Computed values

Calculations on Rb2CoPdO4 (Amm2) with r2SCAN + spin-orbit coupling yield a magnetic anisotropy constant of 0.20 MJ/m³ and a magnetic anisotropy energy of 0.20 meV per magnetic atom.
Calculations on La6CuGa (I4/mmm) with r2SCAN yield a quadrupole coupling size (Ga) of 4.66 MHz and a highest NQR line (Ga) of 2.53 MHz.
Calculations on beryllium sulfide (BeS) (R3m) with r2SCAN yield an electron Frohlich coupling of 0.639 and an electron polaron binding of 54 meV.
With r2SCAN, we obtain for PdPtSi (P-62m) a field gradient's asymmetry (Pd) of 0.37, a field gradient Vzz (Pt) of -1.32 ×10²¹ V/m² and a field gradient's asymmetry (Pt) of 0.05.